Computed values

crystal & symmetry & case & observed & theory & remark & result \\
\hline
CdHg3ZnTe5 & R3m & (11-20) surface, 9.1 Å film & - & BEEF-vdW & doubtful: it includes the strain energy of another functional's geometry & surface energy γ 0.15 J/m2 \\
GeAs2 & Pbam & sheet, 1 layer & - & HSE06+D3(BJ) & - & EA 3.71 eV \\
rhombohedral Y$_8$SiSe$_3$S$_4$ & R$\bar{3}$m, #166 & - & - & HSE06 & - & mean density of states in a window of roughly ±0.4 eV centred on E$_F$ 0.314 states/eV per atom \\
monoclinic Au$_6$ZnGa & C2/m, #12 & neutral zinc-site vacancy ($\mathrm{V_{Zn}}$), 32-atom cell & - & PBEsol & - & average outward movement of the atoms coordinating the defect site -0.052 angstrom; largest displacement of a host atom 0.112 angstrom \\
monoclinic La$_4$Pd$_2$Ag$_5$ & P2/m, #10 & (100) slab, 14.8 Å film & - & HSE06 & - & work function φ 3.46 eV \\
monoclinic Sn$_2$ZrS$_6$ & C2/m, #12 & - & - & MS-B86bl & - & theoretical band gap E$_g$ 1.20 eV \\
orthorhombic Sc$_5$TiIn$_6$ & Immm, #71 & (001) slab, 6.6 Å film & - & r2SCAN & - & mean nearest-neighbour distance 3.093 angstrom; geometric slab thickness excluding atomic radii 4.563 angstrom; shortest interatomic contact 3.057 angstrom \\
monoclinic ZrPt$_4$S$_5$Se$_5$ & Cm, #8 & - & - & rVV10 & - & enthalpy of formation -0.61 eV atom⁻¹ \\
orthorhombic InAsS$_3$ & Pnma, #62 & silicon substituting for arsenic ($\mathrm{Si_{As}}$), 1 in 8 & - & r²SCAN+D3(BJ) & doubtful & energy of substitution 0.03 eV \\
MgHfAs2 & R-3m & - & - & HSE06 & doubtful: it includes the strain energy of another functional's geometry & enthalpy of formation -0.92 eV atom⁻¹ \\
rhombohedral Bi$_2$Se$_3$ & R$\bar{3}$m, #166 & - & band gap 0.27 eV (tetradymite, 298 K) & HSE06+D3(BJ) & - & theoretical largest spacing between adjacent energy levels near the Fermi level 0.838 eV; theoretical E$_{gap}$ (HOMO-LUMO) 0.838 eV \\
monoclinic Zn$_2$Hg$_3$SeTe$_4$ & C2, #5 & - & - & vdW-DF-cx & doubtful: the gap is so narrow that the bands may be crossed or inverted & theoretical band gap E$_g$ 0.12 eV \\
cubic WCrMn$_4$ & F$\bar{4}$3m, #216 & neutral manganese-on-tungsten antisite defect ($\mathrm{Mn_{W}}$), 24-atom cell & - & r²SCAN+rVV10 & doubtful & mean density of states in a window of roughly ±0.4 eV centred on E$_F$ 1.093 states/eV per atom; spin polarisation of the electronic states near the Fermi level 14.09 %; net spin magnetization integrated over the cell 1.596 μB; maximum local spin moment 3.477 μB \\
hexagonal CsYbS$_2$ & P6$_3$/mmc, #194 & arsenic substituting for sulfur ($\mathrm{As_{S}}$), 1 in 16 & - & r2SCAN & doubtful & mean density of states in a window of roughly ±0.4 eV centred on E$_F$ 2.600 states/eV per atom \\
rhombohedral TaW$_7$ & R$\bar{3}$m, #166 & neutral boron in an interstitial position ($\mathrm{B_{i}}$), 32-atom cell & - & TM & - & mean density of states in a window of roughly ±0.4 eV centred on E$_F$ 0.413 states/eV per atom \\
tetragonal Y$_4$AgZn & P4/mmm, #123 & (101) slab, 10.2 Å film & - & optB86b-vdW & doubtful: it includes the strain energy of another functional's geometry & surface energy γ 1.37 J/m2 \\